Calculated properties

PBE0-D3(BJ)//ωB97X-D3(BJ) gives the dissociative (e,2e) reaction of gas-phase ClCN leading to neutral CCl and the N⁺ ion (parent molecule: cyanogen chloride) a thermodynamic energy threshold E_thr at 0 K of 22.58 eV.
CCSD(T)//ωB97X-D3(BJ) predicts that the gas-phase dissociative electron attachment e⁻ + SiMe2(OSiMe3) → SiMe2 + OSiMe3⁻ (remark: not checked against measurements) has a thermodynamic energy threshold E_thr at 0 K of 1.56 eV.
ωB97M-V//ωB97X-D3(BJ) gives the H-loss channel forming CH₃CCH₂⁻ in DEA to gaseous C₃H₆ (parent molecule: propene) (remark: not checked against measurements) a thermodynamic energy threshold E_thr at 0 K of 3.92 eV.
PBE0-D3(BJ)//ωB97X-D3(BJ) predicts that the gas-phase dissociative ionization e⁻ + Si(NH2)(NMe2)3 → Si(NMe2)3⁺ + NH2 + 2 e⁻ (remark: not checked against measurements) has a thermodynamic energy threshold E_thr at 0 K of 9.52 eV.